1. Ge$_{2}$O$_{7}$ScY [C2, #5], -1.6% equibiaxial strain in (001): MACE-MPA-0 (machine-learned potential) volume 13 Å³ per atom
2. As$_{2}$Ga$_{5}$PSb$_{2}$ [Imm2, #44], using the In$_{5}$PAs$_{2}$Sb$_{2}$ cell parameters: PET-OMat-S (machine-learned potential) lowest zone-centre optic mode frequency (negative when imaginary) 54.46 cm^-1
3. mercury thallium lead bromide (HgTl$_{2}$PbBr$_{4}$) [C2/m, #12], (010)-plane biaxial strain: -2.25%, cell clamped out of plane: DFT-r2SCAN avg. NN distance r$_{NN}$ 3.102 Å, min. Tl–1NN distance 3.194 Å, maximum first-shell bond length around thallium 3.441 Å
4. Mn-Co-Ni compound MnCoNi$_{4}$ [Pmm2, #25]: DFT-r2SCAN lowest zone-centre optic mode frequency (negative when imaginary) 102.3 cm^-1
5. Al3GaPAsSb2 [Amm2]: DFT-HSE06 volume 25 Å³ per atom
6. calcium platinum copper silicide (CaPtCuSi$_{2}$) [I-4m2, #119]: DFT-HSE06 lowest zone-centre optic mode frequency (negative when imaginary) 93.43 cm^-1
7. MgGeAs2 [I-42d]: r²SCAN+D3(BJ)-ATM volume 24 Å³ per atom
8. zinc silicon nitride [R-3m, #166], +1.6% strain applied along the [0001] axis: mBJ directional harmonic mean hole mass ⟨1/m$_{h}$*⟩⁻¹ 0.741 m_0
9. Ca$_{2}$F$_{2}$S [P-3m1, #164], applied [0001]–[1-100] shear of +4.5%: DFT-HSE06 (remark: without LO-TO splitting) highest Γ-point phonon frequency 334 cm^-1
10. PtS$_{2}$Se$_{2}$Sn [C2/m, #12]: HSE06+D3(BJ) computed bandgap 0.9 eV
11. O$_{6}$SSnSr [P312, #149]: DFT-PBEsol volume 13 Å³ per atom
12. In2TeSe [P-6m2]: RPA@r²SCAN E$_{f}$ -0.5 eV atom⁻¹
13. AlScGe2O7 [C2]: MACE-MPA-0+D3(BJ) (machine-learned potential) volume 12 Å³ per atom
14. Ti-Ta-Mo compound TiTa$_{2}$Mo$_{6}$ [P-31m, #162]: DFT-PBEsol modulus of rigidity (Hill average) 91.61 GPa, E$_{VRH}$ 244.2 GPa, second-order elastic constant C$_{11}$ 368.6 GPa, second-order elastic constant C$_{12}$ 168.8 GPa, second-order elastic constant C$_{13}$ 200.9 GPa, second-order elastic constant C$_{33}$ 316.8 GPa
15. Fe-Rh-Cu compound FeRhCu$_{4}$ [Amm2, #38]: DFT-r2SCAN computed bandgap 0.0 eV
16. Ga2Al3N5 [R3m]: PET-OMat-S+D3(BJ) (machine-learned potential) volume 11 Å³ per atom